| Crystal | Space group | Case | Method | Remark | Density of states N(E) averaged over approximately E_F ± 0.2 eV [states/eV per atom] |
|---|---|---|---|---|---|
| LaAuSn | No. 186 | biaxially strained by +1% in the (0001) plane | OFR2 | doubtful: the average over energy may be far from the value at the Fermi level itself, and can even change the other way | 0.211 |
| ZrSeTe | No. 186 | - | optB88-vdW | - | 0.251 |